When K2Li14Pb3O14 (Immm) is calculated with r2SCAN, the r2SCAN band gap without spin-orbit coupling is 2.57 eV.
We ran r2SCAN on CaBi$_{2}$O$_{6}$ (P4$_{2}$/mnm) and found that its r2SCAN band gap without spin-orbit coupling is 0.09 eV.
We ran r2SCAN on KTl(CN)4 (I41/a) and found that its r2SCAN band gap without spin-orbit coupling is 5.96 eV.
When C₄H₆CdClN₃O₃S (P1̄) is calculated with r2SCAN, the r2SCAN band gap without spin-orbit coupling is 5.18 eV.
When C$_{8}$H$_{8}$O$_{4}$W (Aea2) is calculated with r2SCAN, the r2SCAN band gap without spin-orbit coupling is 3.41 eV.
We ran r2SCAN on C$_{26}$H$_{48}$N$_{2}$O$_{4}$ (P$\bar{1}$) and found that its r2SCAN band gap without spin-orbit coupling is 3.45 eV.
We ran r2SCAN on Na$_{4}$GeO$_{4}$ (P$\bar{1}$) and found that its r2SCAN band gap without spin-orbit coupling is 3.58 eV.
We ran r2SCAN on FrNaPo (P4/nmm) and found that its r2SCAN band gap without spin-orbit coupling is 1.62 eV.
We ran r2SCAN on Li$_{2}$ZrCl$_{6}$ (P$\bar{3}$1c) and found that its r2SCAN band gap without spin-orbit coupling is 3.95 eV.
When Ca$_{2}$GeSe$_{4}$ (Pnma) is calculated with r2SCAN, the r2SCAN band gap without spin-orbit coupling is 2.20 eV.
We ran r2SCAN on V2CoIrSi2 (Pm) and found that its r2SCAN band gap without spin-orbit coupling is 0.49 eV.
When C$_{10}$H$_{10}$AuClN$_{2}$S$_{2}$ (C2/c) is calculated with r2SCAN, the r2SCAN band gap without spin-orbit coupling is 2.41 eV.
When RbTa(PO$_{4}$)$_{2}$ (C2/m) is calculated with r2SCAN, the r2SCAN band gap without spin-orbit coupling is 3.95 eV.
We ran r2SCAN on Na$_{2}$Si$_{3}$O$_{7}$ (P2$_{1}$/c) and found that its r2SCAN band gap without spin-orbit coupling is 5.04 eV.
When RbKPb$_{2}$As$_{2}$ (P3m1) is calculated with r2SCAN, the r2SCAN band gap without spin-orbit coupling is 0.57 eV.
We ran r2SCAN on Ca4SbTe2I (I4/mmm) and found that its r2SCAN band gap without spin-orbit coupling is 1.42 eV.
When C$_{17}$H$_{11}$BCl$_{2}$F$_{2}$N$_{2}$O$_{2}$ (P$\bar{1}$) is calculated with r2SCAN, the r2SCAN band gap without spin-orbit coupling is 1.74 eV.
When AgBF$_{4}$ (Pnma) is calculated with r2SCAN, the r2SCAN band gap without spin-orbit coupling is 3.70 eV.
When K3Mg2CdF9 (P-3m1) is calculated with r2SCAN, the r2SCAN band gap without spin-orbit coupling is 6.32 eV.
When C$_{14}$H$_{10}$ClNO$_{3}$S (P$\bar{1}$) is calculated with r2SCAN, the r2SCAN band gap without spin-orbit coupling is 2.87 eV.
We ran r2SCAN on Ca4Bi2O (P21/m) and found that its r2SCAN band gap without spin-orbit coupling is 0.56 eV.
We ran r2SCAN on SbNH$_{3}$F$_{6}$ (C2/c) and found that its r2SCAN band gap without spin-orbit coupling is 5.99 eV.
When TlPt$_{2}$Se$_{3}$ (P$\bar{3}$m1) is calculated with r2SCAN, the r2SCAN band gap without spin-orbit coupling is 0.70 eV.
When NaLi2SbCl6 (R3) is calculated with r2SCAN, the r2SCAN band gap without spin-orbit coupling is 3.81 eV.